Simulation summary

We ran r2SCAN on Mg2ScNbO6 (Fm-3m) and found that its average electron effective mass is 0.32 m₀.
When Ba2ZnSeO6 (Fm-3m) is calculated with HSE06, the average electron effective mass is 0.22 m₀.
When NaLi2PBr6 (R-3) is calculated with r2SCAN (remark: doubtful: two programs disagree under PBEsol), the average electron effective mass is 2.53 m₀.
We ran HSE06 on RbBaP (F-43m) and found that its average electron effective mass is 0.26 m₀.
When InGeO3 (P-31m) is calculated with LDA, the average electron effective mass is 0.24 m₀.
When SnSiO4 (C2221) is calculated with HSE06, the average electron effective mass is 0.53 m₀.
We ran MVS on Au2InAlS2Se2 (C2) and found that its average electron effective mass is 0.31 m₀.
We ran LDA on MgCd3Hg2Se2Te4 (P1) (remark: doubtful: the gap is so narrow that the bands may be inverted) and found that its average electron effective mass is 0.03 m₀.
When NaTlSeTe (I212121) is calculated with r2SCAN, the average electron effective mass is 0.21 m₀.
When MnHfF6 (R-3) is calculated with HSE06, the average electron effective mass is 0.61 m₀.
When LiAl3As2Se2 (P-4m2) is calculated with r2SCAN, the average electron effective mass is 0.36 m₀.
When CdHgZn4S4Se2 (Cm) is calculated with TM, the average electron effective mass is 0.12 m₀.